DFT results

HSE06 hybrid DFT gives the Ti₂PdN (112̄0) surface [P6₃/mmc] (t_film = 5.9 Å) a calculated VBM–CBM gap of 0.00 eV. r2SCAN meta-GGA gives K₄As₃PH₄ [P1] (remark: doubtful) a directionally averaged hole effective mass (harmonic mean) of 1.712 m₀. r2SCAN meta-GGA gives a neutral Rh vacancy in MgRh4Ge6 [I-42m] (33-atom cell, from the pure elements) a formation energy E_f of 2.80 eV. WC predicts that the (100) surface of MgCd2S3 [Cmc21] (6.1 Å film) has a calculated smallest valence-to-conduction band gap at the same k-point of 2.601 eV. HSE06 hybrid DFT gives ordered Sn₀.₂₅Si₀.₂₅Ge₀.₅C [I2₁2₁2₁] an average distance from Sn to its 4 nearest neighbors of 2.136 Å. rev-vdW-DF2 predicts that an ultrathin sheet of SnTaVS₆ [Cm] (layer count 2) has a density of states within about 0.2 eV of the Fermi energy of 0.415 states/eV per atom, a near-E_F spin polarization of 33.00 % and a maximum atom-resolved spin moment of 0.976 μB. optB88-vdW predicts that Ba₅Nb₄O₁₅ [P3̄m1] (remark: doubtful: it includes the strain energy of another functional's geometry) has a formation energy from the elements of -3.31 eV atom⁻¹. DFT (PBEsol) gives a neutral Se_Sn center (site 2 of 2) in Pb₃Sn₂SeTe₄ [Cm] (pure-element reservoirs, 30-atom supercell) a formation energy E_f of 1.59 eV. v2-sregTM gives Hf₂WGa₂ [P4/mbm] a calculated VBM–CBM gap of 0.00 eV. r2SCAN meta-GGA predicts that the Y₅CuGa₄ (101) surface [P4/mmm] (t_film = 13.7 Å) has a specific surface energy of 1.34 J/m^2. HSE06+D3(BJ) gives Cl substituting for S (site 4 of 5) in Hf2Sn2S5Se3 [P3m1] (1 in 15) a calculated HOMO-LUMO gap of 0.000 eV. As measured, bulk HgSe (F-43m) has a band gap of 0.0 eV (zero-gap material). HSE06+D3 gives an ultrathin sheet of HgSe [Pnma] (layer count 1) a calculated smallest valence-to-conduction band gap at the same k-point of 1.814 eV and a directionally averaged hole effective mass (harmonic mean) of 0.308 m₀. DFT (PBEsol) gives Y₄AuAl₃ [P4/mmm] a C33 of 89.44 GPa, a C44 of 56.55 GPa, a Poisson's ratio (Voigt–Reuss–Hill average) of 0.296, a polycrystalline longitudinal sound velocity of 4.532 km s⁻¹, a shear sound speed (polycrystalline) of 2.439 km s⁻¹ and an elastic-constant Debye temperature T_D of 286.4 K. PET-OMat-S (machine-learned potential) gives ZrIrNiAl [F-43m] (remark: without LO-TO splitting) a highest optical phonon frequency at Γ of 266 cm-1. r2SCAN meta-GGA gives the (010) surface of TiTaMo4 [Cmmm] (14.3 Å film) a mean nearest-neighbour (NN) spacing of 2.679 Å, a vertical distance between the film's topmost and bottommost nuclei of 12.51 Å and a shortest interatomic contact of 2.646 Å. r2SCAN meta-GGA gives the ScAl₂ (112̄0) surface [P6/mmm] (t_film = 8.9 Å) a workfunction of 4.22 eV. HSE06 hybrid DFT gives alpha-VIr a density of states within about 0.4 eV of the Fermi energy of 0.188 states/eV per atom. r2SCAN meta-GGA gives a neutral Liᵢ center in ordered ScP₀.₅As₀.₅ [P4/mmm] (simulation box of 32 atoms) a density of states within about 0.4 eV of the Fermi energy of 0.141 states/eV per atom. r²SCAN+D3(BJ) predicts that In₃Al₃Se₂Te₄ [Cm] has an average volume per atom of 32.1 Å³ per atom. r2SCAN meta-GGA gives a neutral Ge vacancy (site 3 of 3) in La2MnAu3Ge4 [P-4m2] (30-atom cell) a density of states within about 0.4 eV of the Fermi energy of 0.394 states/eV per atom, a near-E_F spin polarization of -3.81 %, a net spin magnetization integrated over the cell of 12.76 μB and a maximum atom-resolved spin moment of 4.196 μB. DFT (PBEsol) predicts that the Ir₂CoAl₄ (0001) surface [R3̄m] (t_film = 6.6 Å) has a specific surface energy of 1.67 J/m^2. r2SCAN meta-GGA gives YbCoNiSi₂ [F222] (remark: 4f moments left out) a near-E_F spin polarization of 14.38 % and a maximum atom-resolved spin moment of 0.867 μB. r²SCAN+rVV10 predicts that the SrPd₂Al (112̄0) surface [R3̄m] (t_film = 8.7 Å) has a workfunction of 3.63 eV. HSE06 hybrid DFT predicts that Y₂NiN₂ [I4/mmm] has a density of states within about 0.2 eV of the Fermi energy of 0.031 states/eV per atom.